* reaction Ir(EtCp)(cod)* → Ir(EtCp)* + cod* on Ir(111) precovered with 5.6 CO per nm², 1.61 nm² cell, cod: 1,5-cyclooctadiene: optB88-vdW//rev-vdW-DF2 (remark: the same calculation in rev-vdW-DF2 missed its lab check on clean surfaces' barriers; the barrier may be too high, as the path starts above the reactants' lowest state; DFT didn't follow the whole path) energy barrier for the surface reaction from the adsorbed initial state 2.31 eV, transition-state energy relative to the gas-phase reactant 0.65 eV
* otherwise H-covered Si(001)-2×1, reaction Ga(CH3)2* + H* → GaCH3* + CH4(g) (elimination from an adsorbed fragment; the group's CH3 leaves with the other site's H, and its Ga atom bonds to that site) at the two atoms of one dimer (Si-Ga(CH3)2 and Si-H), 2.36 nm² cell: transition-state theory on HSE06-D3(BJ)//r2SCAN+rVV10 with a ωB97M-V cluster correction (remark: not checked against measurements) common logarithm of the barrier-crossing rate coefficient in s⁻¹ at 400 °C -4.3, common logarithm of the barrier-crossing rate coefficient in s⁻¹ at 600 °C -0.4, common logarithm of the barrier-crossing rate coefficient in s⁻¹ at 800 °C 2.1, common logarithm of the barrier-crossing rate coefficient in s⁻¹ at 1000 °C 3.7
* O2Zr (Pca21, #29), polar o-phase (b < c < a setting), uniaxial tensile stress along [010], lateral stresses relaxed: r2SCAN (remark: on a k-mesh that may miss the band edges) calculated band-gap energy at 0% tensile elongation 4.39 eV, calculated band-gap energy at 1% tensile elongation 4.38 eV, calculated band-gap energy at 2.5% tensile elongation 4.31 eV, calculated band-gap energy at 5% tensile elongation 4.16 eV, calculated band-gap energy at 7.5% tensile elongation 4.01 eV, calculated band-gap energy at 10% tensile elongation 3.83 eV
* clean NbN(100) surface after uptake of 20.6 H atoms/nm², lateral cell area of 0.78 nm²: r2SCAN+rVV10 (remark: a rebuilt layer, which a real surface needn't reach) broken back-bond count per simulation cell 12
* hydrogen-covered germanium (110) surface, reaction SiH3CH3(g) + H* → SiH2CH3* + H2(g) (exchange with a surface group; the two bonds swap partners) at a surface Ge atom, 1.36 nm² slab cell: transition-state theory on rev-vdW-DF2//r2SCAN+rVV10 (remark: not checked against measurements) log10(rate/s⁻¹) per free site from the gas at 1 Torr, 300 °C -14.9, log10(rate/s⁻¹) per free site from the gas at 1 Torr, 400 °C -12.2, log10(rate/s⁻¹) per free site from the gas at 1 Torr, 500 °C -10.3, log10(k/s⁻¹) from the adsorbed state at 300 °C -6.3
* dimerized Si0.5Ge0.5(100)-(2×1) with all dimer atoms singly capped by fluorine, etch step (*Ge)(*Si)GeF2 + HF(g) → (*Si)GeF3 + *GeH (HF breaking the Ge-Ge back bond; once the site has reacted with 1 F2), at the Ge that loses its 2.43 Å bond, starting from F at 1.72 and 1.78 Å, Si at 2.40 Å and Ge at 2.43 Å, 1.22 nm² surface cell: r2SCAN+rVV10 (remark: not checked against measurements; one random arrangement of the alloy) E_ads = E(surface + reactant) − E(surface) − E(reactant) -0.57 eV, reaction energy ΔEr (product relative to isolated reactants) -0.02 eV
* bare RuAl(110), ordered monolayer of the phosphonic acid C8H19O3P (R-PO(OH)2 → RPO3* + H2, R = octyl), 3.19 molecules per nm², 2 per cell: r2SCAN+rVV10 on rev-vdW-DF2 geometries (remark: this kind of calculation missed its lab check; r2SCAN+rVV10's magnetism here may be an artefact; such changes were mostly too negative; the molecules pull a cation off the surface, and may etch it) work-function modification Δϕ due to the coating -1.22 eV
* zinc-blende BP (F-43m, #216), substitutional Rh impurity at the B site: r2SCAN with HSE06 band edges (remark: less sure for a partly filled d or f shell; not converged with the cell's size) (0/+1) thermodynamic transition level above the valence band edge 0.98 eV, (0/+1) thermodynamic transition level below the conduction band edge 0.98 eV
* cuprite Cu2O, pair made of a substitutional N impurity at the O site and a substitutional Cl impurity at the O site, charge 0, atom: Cl with 4 Cu at 2.14 to 2.80 Å, part of the defect: r2SCAN Cl Bader charge q (ground state) -0.54 e
* zinc-blende AlAs, As vacancy defect, total magnetic moment 0 μB for q = +1 and 1 μB for q = 0: r2SCAN (remark: one charge is never the lowest (negative U); such values missed their lab check) Franck–Condon relaxation energy in charge state +1 after a vertical transition from charge state 0 0.55 eV, SHR in charge state +1, from the geometry of charge state 0 37, effective phonon energy ħΩ in charge state +1, along the +1/0 configuration coordinate 14 meV, Franck–Condon relaxation energy in charge state 0 after a vertical transition from charge state +1 0.47 eV, SHR in charge state 0, from the geometry of charge state +1 32, effective phonon energy ħΩ in charge state 0, along the +1/0 configuration coordinate 14 meV
* interface model of orthorhombic Hf0.5Zr0.5O2(100) on a-Al2O3, Al atom (bonded to 5 O at 1.81 to 1.96 Å; 3.4 Å from the defect's centre; 2.3 Å into the amorphous Al2O3 from the interface) at interstitial O (charge +2; spin moment 2 μB; 0.6 Å into the amorphous Al2O3 from the interface) in a stack: HSE06 (remark: one small model of the interface; the alloy is an ordered stand-in; a lower structure may be missing) ground-state Al partial charge from intrinsic atomic orbitals 1.32 e
* amorphous In-Zn oxide (In:Zn = 1:3), Zn atom (bonded to 4 O; 3.76 Å from the defect) at interstitial H (charge -1; as H on metal; nearest metals Zn at 1.6 Å, Zn at 1.7 Å, Zn at 2.7 Å, In at 2.9 Å and Zn at 3.2 Å): r2SCAN (remark: such values missed their lab check; a learned potential made the glass; usually not the lowest form at this charge; includes a lasting rearrangement of the glass) nuclear quadrupole coupling constant C_Q of ⁶⁷Zn 7.5 MHz, η (EFG) 0.61
* ferroelectric orthorhombic HfO2, substitutional W impurity at the Hf site, charge +1, spin 1/2, about C1 symmetry, nucleus: O with 1 W at 1.93 Å and 2 Hf at 2.21 to 2.22 Å, 1.93 Å from the atom with the most spin: HSE06 (remark: the electron may be partly the host's own) oxygen-17 hyperfine interaction tensor eigenvalue closest to zero 8.17 MHz, principal component of A(¹⁷O) with the second-largest magnitude 10.4 MHz, largest-magnitude principal value of the ¹⁷O hyperfine tensor -19.6 MHz, core-polarisation term of the isotropic ¹⁷O HFCC 5.28 MHz
* [Ce(H2O)8]³⁺ + CH4N2O ⇌ [Ce(CH4N2O)(H2O)7]³⁺ + H2O in water, ligand, in any protonation state: urea: LC-ωPBE-D3(BJ)/SMD//B3LYP-D4 with no outer waters (remark: the same calculation in ωB97M-V/SMD missed its lab check; the method's mean absolute error on like measurements is 10.4 log units) common logarithm of the equilibrium binding constant at 25 °C 0.9
* SiH4 on Si-terminated NiSi2(111) with 15.6 preadsorbed Si atoms per nm², simulation cell of 1.15 nm² in the surface plane: rev-vdW-DF2 (remark: this method missed its lab check on clean surfaces) E_ads (negative if bound) -0.18 eV, shift in adsorption energy vs. the clean surface (positive if weaker) 0.03 eV
* Hf–N bond cleavage in HfF3-NHHf(OH)3 (a cluster model of an oxidized hafnium nitride surface) by OH⁻ in aqueous solution, 3 more waters included explicitly, 1 mol dm⁻³ etchant, proceeds by hydrolysis: B3LYP-D4/C-PCM (remark: this method missed its lab check; the metal has fewer neighbors than in many solids, so may react far more easily than its film; the metal may hold too few waters; ωB97M-V's barriers on metals are below measured ones; forms with a further bridge, which can be much lower, were left out) Gibbs energy change at 25 °C on going from the structure at the foot of the ωB97M-V barrier to the one at its top 81.0 kJ mol⁻¹
* gaseous Ir(EtCp), name: (ethylcyclopentadienyl)iridium: G0W0@ωB97X-D3(BJ)//ωB97X-D3(BJ) (remark: not checked against measurements) negative of the energy of occupied level 25 relative to vacuum, counted from the highest, degenerate levels grouped 24.6 eV, negative of the energy of occupied level 26 relative to vacuum, counted from the highest, degenerate levels grouped 27.0 eV
* (0001)-oriented wurtzite-type Al0.86Sc0.14N between W-terminated WN(0001) electrodes at zero bias, thickness 8 cation planes, zigzag-chain ordered alloy (minority cation), NiAs-type WN electrodes strained to the film's lattice, abrupt monodomain model, planes counted from the electrode P points away from: r2SCAN+rVV10 (remark: not checked against measurements) mean cation Bader charge q_Bader in cation plane 1 2.30 e, mean cation Bader charge q_Bader in cation plane 2 2.32 e, mean cation Bader charge q_Bader in cation plane 3 2.32 e, mean cation Bader charge q_Bader in cation plane 4 2.32 e, mean cation Bader charge q_Bader in cation plane 5 2.32 e, mean cation Bader charge q_Bader in cation plane 6 2.32 e
* V_O carrying 2 extra F atoms near the amorphous SiO2/orthorhombic HfO2(100) interface, 0.7 Å from interface 1, on the orthorhombic HfO2 side: HISS (remark: one site in one model; includes a wider rearrangement of the stack; the same calculation in HSE06 missed its lab check) ε(+1/0) − E_VBM (orthorhombic HfO2) 2.47 eV, ε(0/-2) − E_VBM (orthorhombic HfO2) 6.74 eV
* wz-ZnO with Ga and compensating vacancies on 12.5% and 6.25% of the cation lattice sites, respectively, relaxed lattice parameters and positions (zero stress), one Zn39Ga6O48 SQS, no configurational averaging: r2SCAN+rVV10 (remark: not checked against measurements) kt² 11.3 %
* cubic CdTe, substitutional As impurity at the Cd site: HSE06 (remark: a lower state may be missing) E_ZPL (hole capture, initial charge 0) 1.25 eV, relaxation energy for hole capture in charge state 0 0.79 eV, mean energy of the phonons coupled to hole capture by a centre of charge 0 11 meV, lower-bound Huang-Rhys factor for capture of a hole by the defect with charge 0 70.6, classical barrier height Eb for nonradiative h⁺ capture at q = 0 0.07 eV
* the product complex of the gas-phase protolysis NiCp(NO) + CH3OH → Ni(CH3O)(NO) + CpH, singlet: r2SCAN-D4//ωB97X-D3(BJ) (remark: not checked against measurements; spin-contaminated) ΔH(298 K) relative to separated reactants 91.7 kJ mol⁻¹
* 4H-CSi, pair made of a substitutional Sc impurity at the Si site and a substitutional O impurity at the C site, hk configuration, C(h) and Si(k) sites, total magnetic moment 1 μ_B for q = 0 and 0 μ_B for q = -1: HSE06 total mass-weighted distortion ΔQ (0/-1) 1.60 amu^½ Å, max. atomic displacement, 0/-1 0.25 angstrom
* rutile GeO2 (P42/mnm, #136), O vacancy defect, total magnetic moment 1 μB for q = +1 and 0 μB for q = 0: HISS (remark: one charge is never the lowest (negative U); such values missed their lab check) Franck–Condon relaxation energy in charge state +1 after a vertical transition from charge state 0 1.60 eV, SHR in charge state +1, from the geometry of charge state 0 40, effective phonon energy ħΩ in charge state +1, along the +1/0 configuration coordinate 35 meV, Franck–Condon relaxation energy in charge state 0 after a vertical transition from charge state +1 1.39 eV, SHR in charge state 0, from the geometry of charge state +1 32, effective phonon energy ħΩ in charge state 0, along the +1/0 configuration coordinate 37 meV